First-principles data

crystal	space group	system	method	electron affinity [eV]	experiment
Ba5Sb3	P63/mcm, no. 193	(10-11)-oriented surface, terminated by half a plane of Ba over Sb, Ba, BaSb, Ba, Sb, 2 Ba and Sb, from the bulk band edges	r²SCAN+rVV10	2.62	-
Mg2CdSe3	Cc, no. 9	(33-1)-oriented surface, terminated by Mg2CdSe3 over Mg2CdSe3, from the bulk band edges	HSE06 hybrid DFT	3.82	-
KPt2S3	R-3m, no. 166	(0001)-oriented surface, terminated by K over 3 S, from the bulk band edges	r2SCAN meta-GGA	1.92	-
Ba2Cu2O5	Pna21	(110) surface, ending in O (out of BaO) over Cu, Ba, half a plane of O, Ba (out of BaO) and BaO, from the bulk band edges	r2SCAN meta-GGA	2.79	-
Sr2ZnO3	Pnma, no. 62	(100)-oriented surface, terminated by O over Sr, from the bulk band edges	HSE06 hybrid DFT	1.34	-
MnPSe3	R-3, no. 148	(10-11)-oriented surface, terminated by P over Se, from the bulk band edges	r²SCAN+rVV10	4.25	-
BaSrMn2O6	P63/mmc, no. 194	(10-12)-oriented surface, terminated by half a plane of O over Mn, from the bulk band edges	HSE06 hybrid DFT	3.50	-
Ca3SnS4	P4/mmm, no. 123	(001)-oriented surface, terminated by SnS over CaS, from the bulk band edges	r2SCAN meta-GGA	3.70	-
SrSn(PO4)2	C2/c, no. 15	(20-1)-oriented surface, terminated by half a plane of Sr over O, from the bulk band edges	r2SCAN meta-GGA	2.61	-
Ba2YFe3O8	P4/mmm, no. 123	(102)-oriented surface, terminated by half a plane of FeO over Ba, from the bulk band edges	HSE06 hybrid DFT	2.65	-
inverse spinel Zn2SnO4	Imma, no. 74	(101)-oriented surface, terminated by half a plane of Zn over Zn and 4 O, from the bulk band edges	r2SCAN meta-GGA	3.60	Zn2SnO4 (Fd-3m): electron affinity 4.33 eV
LaAsS3	Pna21	(100) surface, ending in S over S, from the bulk band edges	r2SCAN meta-GGA	4.21	-